NiO (nickel monoxide) in Fm-3m, substitutional Au on the Ni site (Au_{Ni}), 6.25% Au by r²SCAN (remark: not the ground state) => net spin magnetic moment per cell 29 μ_B, highest spin moment of any atom 1.699 μ_B
CaS5Sn2 in Pmmn, neutral vacant S site (Va_{S}) (4-fold site), 32-atom cell, from the pure elements by PBEsol+D3(BJ) (remark: doubtful: it includes the strain energy of another functional's geometry) => E_f 1.99 eV
Au2InMg4 (10-11) surface in R-3m, 4.0 Å film by r²SCAN+SOC => electron work function 3.22 eV
ZnSnO3 (zinc tin trioxide) in R-3c by DD-r²SCANH => calculated E_gap 3.92 eV [measured: ZnSnO3 (phase not stated): band gap 3.5 eV (1e+20 carriers per cm³)]
BaZnO2 in Cmcm, neutral Zn vacancy, 32-atom cell by r²SCAN => average outward displacement of the defect's nearest neighbors 0.244 Å, displacement d_max of the most displaced host atom 0.399 Å
Nb4RhTa3, (110)-cut slab, about 9 Å thick, with Mo for the outermost Nb by GGA-PBEsol => electronic DOS in a window of about ±0.2 eV centered on the Fermi energy 1.040 states/eV per atom
CuInSn in F-43m, (110) surface, 17.8 Å film by HSE => electron work function 4.29 eV
Hg2In3Li3S5Se3 in P1 by HSE => calculated E_gap 2.11 eV
BaSb2Th in R-3m by HLE17 => calculated E_gap 0.84 eV
GaIn4N6Sc in P3, substitutional Al on the In site (Al_{In}) (site 1 of 2), 1 in 12 by GW (G₀W₀@PBEsol) => calculated widest gap in the density of states around EF 1.702 eV, calculated E_LUMO − E_HOMO 1.702 eV
CoO6SeSr in P312 by r²SCAN => electronic DOS in a window of about ±0.2 eV centered on the Fermi energy 0.430 states/eV per atom, degree of spin polarisation around EF -100 %, highest spin moment of any atom 0.656 μ_B
Ga2In2Se3Te in Cm, neutral Se antisite on the Te site (Se_{Te}), 48-atom cell, from the pure elements by HSE06+D3(BJ) (remark: doubtful: it includes the strain energy of another functional's geometry) => E_f -0.46 eV
GeSi13 in R3 by HSE => calculated widest gap in the density of states around EF 1.126 eV, calculated E_LUMO − E_HOMO 1.126 eV
Cd2Te7Zn5 in R3m, substitutional Sb on the Cd site (Sb_{Cd}) (site 1 of 2), 1 in 6 by HSE (remark: doubtful) => calculated widest gap in the density of states around EF 0.728 eV, calculated E_LUMO − E_HOMO 0.000 eV, net spin magnetic moment per cell 0.000 μ_B, highest spin moment of any atom 0.000 μ_B
P3Tc2 (100) surface in C2/m, 10.2 Å film by vdW-DF2 => electronic DOS in a window of about ±0.2 eV centered on the Fermi energy 0.565 states/eV per atom
AgC4N3 (silver(I) tricyanomethanide) in Ima2, 2D slab, 2 layers by HISS => VBM depth below vacuum 7.02 eV
AlCuIrTi (110) surface in F-43m, 10.7 Å film by DFT-LDA => electronic DOS in a window of about ±0.2 eV centered on the Fermi energy 0.722 states/eV per atom
GaIn5Se2Te4 in P3m1 by SOGGA => electronic DOS in a window of about ±0.4 eV centered on the Fermi energy 0.433 states/eV per atom
HgPb3Sn2Te6 in Pm, substitutional Bi on the Pb site (Bi_{Pb}) (site 2 of 3), 1 in 6 by DFT-LDA => electronic DOS in a window of about ±0.4 eV centered on the Fermi energy 0.257 states/eV per atom
AlGa2 (001) surface in P4/mmm, 18.4 Å film by GGA-PBEsol => specific surface energy 0.56 J/m^2
Cu3In2 in P-3m1 by GGA-PBEsol => electronic DOS in a window of about ±0.2 eV centered on the Fermi energy 0.243 states/eV per atom
GaInMg14 in P4/mmm, substitutional Al on the Ga site (Al_{Ga}), 1 in 4 by r²SCAN => ΔE_sub 0.33 eV
BiGa2Mg5 in I4/mmm by PET-MAD-S 1.6 (machine-learned potential) => formation energy -0.07 eV/atom
GeO8Si2Sn in P2, substitutional Bi on the Sn site (Bi_{Sn}), 1 in 4 by HSE => calculated widest gap in the density of states around EF 1.865 eV, calculated E_LUMO − E_HOMO 1.164 eV, net spin magnetic moment per cell 1 μ_B, highest spin moment of any atom 0.195 μ_B